Calculated properties

HfO2 (amorphous, bare surface), bis(ethylbenzene)molybdenum adsorbed, 1.19 nm² surface unit cell
functional: transition-state theory on rev-vdW-DF2//r²SCAN+rVV10
remark: this method missed its lab check on desorption; crowded by its periodic images; one patch of a glass that a learned potential made
Arrhenius activation energy of molecular desorption (250 °C): 1.18 eV
log10 of the rate constant of molecular desorption in s⁻¹ (150 °C): 4.7
log10 of the rate constant of molecular desorption in s⁻¹ (250 °C): 7.4
log10 of the rate constant of molecular desorption in s⁻¹ (350 °C): 9.3
log10 of the rate constant of molecular desorption in s⁻¹ (450 °C): 10.5

clean Cu(111) surface, reaction [C2H5S]* + HfCl4 → Cl* + [C2H5S]HfCl3 at a full inhibitor layer of diethyl disulfide (bound by Et2S2 → 2 C2H5S*; 2.7 per nm²), in-plane cell area 1.48 nm², pressure of the gas 10 Pa
functional: transition-state theory on optB88-vdW//r²SCAN+rVV10
remark: not checked against measurements; from a constrained structure, not a true saddle; the products lie above the transition state; the top may be a constrained point on the way into the layer; with estimated vibrations
Arrhenius activation energy of the reaction from the adsorbed state (250 °C): 0.10 eV
log10 of the rate constant of the reaction from the adsorbed state in s⁻¹ (250 °C): 11.5
log10 of the reaction probability per collision (250 °C): -5.3

amorphous SiO2 with 4.1×10¹⁴ OH/cm², reaction C5H10F3OSi* + H* → C5H11F3OSi at a full inhibitor layer of (dimethylamino)dimethyl(3,3,3-trifluoropropyl)silane (bound by SiMe2(C2H4CF3)(NMe2) + H* → SiC5H10F3* + C2H7N; 2.1 per nm²), 1.45 nm² surface unit cell
functional: transition-state theory on HSE06-D3(BJ)//r²SCAN+rVV10
remark: r2SCAN+rVV10 missed its lab check on layers' densities and losses; one patch of a glass that a learned potential made; the reference surface relaxed to a lower form; the slab has a lower form
Arrhenius activation energy of desorption of the gaseous product (250 °C): 0.77 eV
log10 of the rate constant of desorption of the gaseous product in s⁻¹ (250 °C): 10.4

clean Ru(0001) surface, reaction Ru(tmm)(CO)3 → Ru(tmm)(CO)2* + CO* (Ru(tmm)(CO)3 = tricarbonyl(trimethylenemethane)ruthenium) at a full inhibitor layer of diethyl disulfide (bound by Et2S2 → 2 C2H5S*; 2.5 per nm²), less one molecule per cell,, in-plane cell area 1.57 nm², pressure of the gas 10 Pa
functional: transition-state theory on optB88-vdW//r²SCAN+rVV10
remark: not checked against measurements; from a constrained structure, not a true saddle; the inhibitors move aside, over an unknown barrier; with estimated vibrations
log10 of the reverse rate constant in s⁻¹ (250 °C): 8.6
log10 of the reaction probability per collision (250 °C): 0.0

bare W(110), Mo(CO)6 adsorbed on a full inhibitor layer of 1-octanethiol (bound by OctSH → C8H17S* + ½ H2; 6.1 per nm²), 1.48 nm² cell, gas at 10 Pa
functional: transition-state theory on optB88-vdW//r²SCAN+rVV10
remark: not checked against measurements; with estimated vibrations
log10 of the equilibrium fractional coverage by the intact molecule, ignoring reactions (250 °C): -9.4

amorphous Al2O3 with 7.2 OH per nm², bis(tert-butylimido)bis(dimethylamido)molybdenum adsorbed on a full inhibitor layer of acetic acid (bound by AcOH + OH* → C2H3O2* + H2O; 5.4 per nm²), less one molecule per cell,, 1.11 nm² cell
functional: r²SCAN+rVV10
remark: crowded by its periodic images; one patch of a glass that a learned potential made; the reference layer relaxed to a lower form; the slab has a lower form
shortest distance from the molecule's H to the surface's Al: 2.94 Å
height of the precursor's Mo above the undisturbed layer's top heavy atom: 1.0 Å
net Bader charge of the adsorbed molecule: 0.02 e

clean Mo(110) surface, reaction C8H17S* + H2 → OctSH + H* at a full inhibitor layer of 1-octanethiol (bound by OctSH → C8H17S* + ½ H2; 5.9 per nm²), 1.54 nm² surface unit cell
functional: RPBE//r²SCAN+rVV10
remark: r2SCAN+rVV10 missed its lab check on layers' densities and losses; a higher saddle may lie on the way
transition-state energy (relative to the separated reactants): 1.15 eV
largest barrier from a minimum on the path itself: 1.76 eV

pristine TiN(100), Mo(CO)6 adsorbed on a full inhibitor layer of HCOOH (bound by HCOOH → CHO2* + ½ H2; 5.6 per nm²), less one molecule per cell,, in-plane cell area 1.78 nm², pressure of the gas 10 Pa
functional: transition-state theory on rev-vdW-DF2//r²SCAN+rVV10
remark: not checked against measurements; its electronic state is in doubt; with estimated vibrations
log10 of the equilibrium fractional coverage by the intact molecule, ignoring reactions (250 °C): -7.8

β-Si3N4(0001) with 6.0 OH and 6.0 NH per nm², carrying the product of O-H* + Mo(PhEt)2 → O-Mo(PhEt)(PhEt·H)*, reaction Mo(PhEt)(PhEt·H)* + H2 → MoH(PhEt)* + PhEt·H2, 1.50 nm² cell
functional: r²SCAN+rVV10
remark: the reference surface relaxed to a lower form; the slab has a lower form; the surface rearranged as it relaxed
length of the new Mo-H bond in the product: 1.71 Å